First-principles data

Q: What does DFT-r2SCAN give for a neutral vacant lanthanum site (Va$_\text{La}$) in LaPd$_2$O$_4$ (space group I4$_1$/a, No. 88) (28-atom cell)?
A: The density of states within about 0.4 eV of the Fermi level is 0.711 states/eV per atom.

Task: estimate the MVS result for a neutral Mo-on-Sn antisite (9-fold site) in MoSn5 (space group I4/mcm) (24-atom cell).
Answer: density of states within about 0.4 eV of the Fermi level 0.375 states/eV per atom

Q: What does DFT-PBEsol give for a cadmium-for-copper substitution (Cd$_\text{Cu}$) in Ag$_7$Cu$_2$ (space group R$\bar{3}$, No. 148) (1 in 8) (remark: doubtful)?
A: The density of states within about 0.4 eV of the Fermi level is 0.240 states/eV per atom.

Task: estimate the DFT-r2SCAN result for CaPdAuAg (space group I$\bar{4}$m2, No. 119).
Answer: density of states within about 0.4 eV of the Fermi level 0.267 states/eV per atom

Task: estimate the SG4 result for TiRhCu$_4$ (space group F$\bar{4}$3m, No. 216).
Answer: density of states within about 0.4 eV of the Fermi level 0.644 states/eV per atom

Task: estimate the DFT (LDA) result for In$_6$GaN$_2$As$_5$ (space group Cm, No. 8).
Answer: density of states within about 0.4 eV of the Fermi level 0.120 states/eV per atom

Q: What does DFT (LDA) give for a neutral vanadium antisite on the ruthenium site (site 1 of 3) in V$_2$Ru$_3$Ir$_3$ (space group Pm, No. 6) (32-atom cell)?
A: The density of states within about 0.4 eV of the Fermi level is 0.922 states/eV per atom.

Task: estimate the DFT-r2SCAN result for Ag3In (space group Fmmm) (remark: doubtful).
Answer: density of states within about 0.4 eV of the Fermi level 0.316 states/eV per atom